First-principles data

compound & symmetry & case & method & E_vac − EF [eV] \\
\hline
(100)-oriented Fe4Pt2Pd2Ni surface & C2/m, No. 12 & 5.4 Å film & GGA-PBEsol & 4.6 \\
(100)-oriented Ti6RhCu surface & I4/mmm, No. 139 & 6.4 Å film & GGA-PBEsol & 4.2 \\
(0001)-oriented V4Mo surface & R-3m, No. 166 & 13.0 Å film & HSE12s & 3.9 \\
(010)-oriented FeCr2Se4 surface & C2/m, No. 12 & 7.2 Å film & GGA-PBEsol & 4.8 \\